r2SCAN+rVV10 gives diffusion of the interstitial N in bulk C54 TiSi2 (remark: the same calculation in r2SCAN missed its lab check) a migration energy (Em) of 0.95 eV.
DFT-HSE06 gives interstitial H near the interface of Si₃N₄ on the polar faces of Al₀.₂₅Ga₀.₇₅N (2.0 Å into the Al0.25Ga0.75N from interface 2, the N face, (000-1), of Al0.25Ga0.75N against Si3N4, bonded to 1 N at charge +1, bonded to 3 Al at charge -1) (remark: one site in one model) an integrated spin density in charge state -1 of 0.00 μB, a shortest interatomic distance from the H atom to a bonded neighbour, Al, charge state -1 of 1.662 Å and a Q(H) from IAO analysis, charge state -1 of -0.29 e.
DFT-HSE06 gives an O vacancy with added S near the interface of SiO₂ on the polar faces of 4H-SiC (0.9 Å into the amorphous SiO2 from interface 1, the Si face, (0001), of 4H-SiC against SiO2) (remark: one site in one model) an integrated spin density in charge state 0 of 0.00 μB, a shortest interatomic distance from the S atom to a bonded neighbour, Si, charge state 0 of 2.041 Å and a Q(S) from IAO analysis, charge state 0 of -0.42 e.
r2SCAN+rVV10//rev-vdW-DF2 predicts that the reaction CH3CH2I* → CH3CHI* + H* on Ir(111) precovered with 3.1 acac per nm² (1.61 nm² cell, acac: acetylacetonate) (remark: the same calculation in rev-vdW-DF2 missed its lab check on clean surfaces' barriers; the layer has a lower arrangement that the search missed; the layer rearranges into a higher form than its reference, and a lower one may exist; the search may have missed a lower arrangement of the layer; it binds differently on the clean surface; the clean surface's cell may differ in width) has an ETS(covered) − ETS(clean), both relative to the gas phase of 2.06 eV.
DFT-HSE06 predicts that a Rh substitutional on Hf in m-hafnium dioxide (charge +1, spin 1, about C1 symmetry, nucleus: O with 1 Rh at 1.90 Å and 2 Hf at 2.09 to 2.17 Å, 1.9 Å from the atom with the most spin) has a p-orbital spin population in the atom's PAW sphere of 0.098 electrons.
DFT-PBEsol gives Co-segregated Rh(111)/TiN(001) coincidence interface (one solute atom per 1.00 nm², matched at 16:11 surface cells, rotated by 4.3°, TiN strained by 2.4% and -0.8%) (remark: the same calculation in r2SCAN missed its lab check; an idealized interface, with no sites tried inside the TiN) a change in Griffith work of interfacial separation per solute atom (Rice-Wang, negative if embrittling), solute on the rhodium fracture surface of 0.01 eV.
HSE06 on r2SCAN geometries predicts that a Zn atom (bonded to 4 O; 3.96 Å from the defect) at interstitial H (charge +1; as a hydroxyl; nearest metals Zn at 2.5 Å, Zn at 2.5 Å, In at 2.6 Å, Zn at 2.9 Å and Zn at 2.9 Å) in amorphous In-Zn-O with In:Zn = 1:1 (remark: such values missed their lab check; a learned potential made the glass) has an electric quadrupole interaction constant C_Q(⁶⁷Zn) of -27.7 MHz.
DFT-PBEsol predicts that the band of the symmetric C-H stretch of CH3 bonded to C (6 modes per cell) at the reacting site after the step Si-H* + Hf(NEt2)4 → Si-Hf(NEt2)3* + HNEt2 on H–Si(100)(2×1) with one Si–H bond per dimer atom (1.2 nm² cell) (remark: the product may have lower forms) has an ω_harm (intensity-weighted mean) of 2946 1/cm.